Ca4O(PO4)2 (space group P21)
functional: r2SCAN
C44: 37.7 GPa
C55: 42.8 GPa
C66: 42.3 GPa
C15: 1.0 GPa
C25: 1.8 GPa
C35: 3.7 GPa

Sr2As6O11 (space group P1), valence-band holes
functional: HSE06 + SOC
S at carrier concentration 1e+18 cm⁻³ and T = 300 K: 613 μV K⁻¹
S at carrier concentration 1e+19 cm⁻³ and T = 300 K: 416 μV K⁻¹
S at carrier concentration 1e+20 cm⁻³ and T = 300 K: 225 μV K⁻¹
S at carrier concentration 1e+21 cm⁻³ and T = 300 K: 69 μV K⁻¹